{"compound": "wurtzite GaN doped with 37.5% Sc on the cation sites", "system": "zero stress, one Ga₃₀Sc₁₈N₄₈ special quasirandom structure (SQS), single-domain", "method": "r2SCAN+rVV10", "remark": "not checked against measurements", "piezoelectric stress constant e33 [C/m²]": 1.85, "piezoelectric stress constant e31 [C/m²]": -0.57, "piezoelectric stress constant e15 [C/m²]": -0.25, "effective thin-film piezoelectric coefficient e31,f [C/m²]": -1.66}
{"compound": "aqueous [Fe(H₃SiO₄)(H₂O)₅]⁺ ion", "system": "octahedral, quintet, ligand bound by 1 O, protonated at O ×3; ligand, in any protonation state: silicate", "method": "ωB97M-V/SMD//B3LYP-D4 with no outer waters", "E(HOMO) [eV]": -8.456, "lowest unoccupied MO energy (orbital may be spatially diffuse) [eV]": 0.374, "ΔG_solv (implicit solvent) [kJ mol⁻¹]": -379.7, "electric dipole moment with respect to the center of mass [D]": 14.45}
{"compound": "gas-phase dissociative electron attachment e⁻ + TeH(NEtMe) → Te(NEtMe)⁻ + H", "method": "B2GP-PLYP-D3(BJ)//ωB97X-D3(BJ)", "remark": "not checked against measurements", "0 K thermochemical threshold energy [eV]": 0.83}
{"compound": "cubic tantalum metal (Ta)", "space_group": "Im3̄m, no. 229", "system": "Ta-site V at the energy barrier top for 1/2[11̄1] shear on (110)", "method": "r²SCAN", "local magnetic moment on V in the site adjacent to the fault plane [μ_B]": 1.18, "magnetic moment of the vanadium atom at a site remote from the fault plane [μ_B]": 1.48}